Task: estimate the r²SCAN+rVV10 result for a surface O atom (bonded to 4 Zn; 1.6 Å below the adsorbate-free surface's top heavy atom) beside reacted HCl (split into Cl (on Zn) and H (on O)) on wurtzite ZnO(10-10) face after fluorination to 11.9 F atoms per nm² (adsorption density 0.75 nm⁻²) (remark: the surface is metastable, as it has a lower form; other products may be lower).
Answer: shortest O–Zn bond 1.88 Å and maximum bond distance r_max(O–Zn) 2.14 Å